Ta_Al at the 180° domain wall parallel to (10-10) in hexagonal wurtzite AlN, inversion boundary IDB* with zigzag structure, defect with q = +2, periodic wall area 93 Å² per defect | r²SCAN+rVV10 | shortest bond length of Ta at its most favorable position at the domain wall 1.92 Å | q_Bader(Ta) at the most stable domain-wall site 2.55 e | shortest tantalum bond in the energetically preferred domain 1.93 Å | QB(Ta), lower-energy domain 2.54 e